Simulation summary

Formula; System; Theory; Remark; Result
Mo(321): NCCN* → 2 CN*; -; rev-vdW-DF2; not checked against measurements; reaction energy with each species adsorbed separately -1.31 eV
a-SiO2 slab with 4.1 surface OH per nm²; "reaction O-[C3H9Si]* + Hf(OiPr)4 → O-Hf(OiPr)3* + [C3H9Si]OiPr (Hf(OiPr)4 = tetraisopropoxohafnium) at a full inhibitor layer of (dimethylamino)trimethylsilane (bound by SiMe3(NMe2) + H* → SiC3H9* + C2H7N; 2.8 per nm²), less one molecule per cell,, 1.45 nm² supercell"; rev-vdW-DF2//r2SCAN+rVV10; "not checked against measurements; one patch of a glass that a learned potential made; the slab has a lower form"; "ΔE_rxn (separated reactants → adsorbed products) -0.42 eV; reaction energy between isolated reactants and isolated products -0.50 eV"
elementary step cyclo[CH(O)CHCH2CH2CHCH]* → cyclo[CH(O)CHCH2CHCHCH]* + H* on the Rh(211) surface; -; rev-vdW-DF2; not checked against measurements; reaction energy with each species adsorbed separately -0.55 eV
clean Ru(0001) surface; "reaction C2H3O2* → C2H3O* + O* at a full inhibitor layer of acetic acid (bound by AcOH → C2H3O2* + ½ H2; 7.6 per nm²), 1.57 nm² supercell"; optB88-vdW//r2SCAN+rVV10; "r2SCAN+rVV10 missed its lab check on layers' densities and losses; other bonds change too; the products may lie far above their lowest places"; reaction energy before product desorption 2.04 eV
SiH2Cl* dissociation to SiHCl* + H* at the (111) surface of iridium; -; RPBE//rev-vdW-DF2; not checked against measurements; reaction energy with each species adsorbed separately -0.87 eV
clean Cu(111) surface; "reaction Ru(EtCp)2 → C14H17Ru* + H* (by C-H scission; Ru(EtCp)2 = bis(ethylcyclopentadienyl)ruthenium) at a full inhibitor layer of acetylacetone (enol) (bound by Hacac → C5H7O2* + ½ H2; 2.7 per nm²), 1.48 nm² supercell"; r2SCAN+rVV10; "not checked against measurements; the inhibitors move aside, over an unknown barrier"; ΔE_rxn (separated reactants → adsorbed products) 0.35 eV
SiBr2CH3* dissociation to SiBrCH3* + Br* at the (110) surface of tungsten; -; optB88-vdW//rev-vdW-DF2; not checked against measurements; reaction energy with each species adsorbed separately 1.81 eV